Crystal & System & Functional & Remark & Result \\
\hline
silicon & Sn on a lattice site neighboring a monovacancy, charge 0, spin 1, about D3d symmetry, nucleus: Si with 3 Si at 2.35 to 2.40 Å and 1 Sn at 2.86 Å, with the most spin, mean of 6 alike & PBEsol on HSE06 geometries & the ground state is unsure & net spin on the atom (in its Voronoi cell) 0.145 electrons \\
gaseous V(OH) & name: hydroxovanadium & ωB97M-V//ωB97X-D3(BJ) & - & ground-state spin multiplicity 5 \\